Q: What does HISS give for N_O + H near the interface of amorphous HfO₂ on amorphous InGaZn₄O₇ (2.7 Å into the amorphous InGaZn4O7 from interface 1) (remark: one site in one model; one charge is only metastable; the passivant doesn't stay bonded at the defect; includes a wider rearrangement of the stack; an unsure charge correction; its depth differs with its charge; the same calculation in HSE06 missed its lab check)?
A: The E_t − E_v (+4/+3), a-InGaZn₄O₇ is 5.02 eV.